- diamond cubic Si (Fd-3m), Ga on Si's site next to Ga on Si's site, charge -1, spin 1/2, about D3d symmetry: r2SCAN on HSE06 geometries sum of Ga atomic spin populations 0.47 electrons, sum of Si atomic spin populations 0.53 electrons
- a-SiO2 (4.1 OH/nm²), reaction C4H12NSi* + H2 → C4H13NSi + H* at a full inhibitor layer of bis(dimethylamino)dimethylsilane (bound by SiMe2(NMe2)2 + H* → SiC4H12N* + C2H7N; 2.1 per nm²), in-plane cell area 1.45 nm²: r2SCAN+rVV10 (remark: one patch of a glass that a learned potential made; the slab has a lower form) Bader charge of the reacting O atom at the transition state -1.55 e, Bader charge of the reacting Si atom at the transition state 2.97 e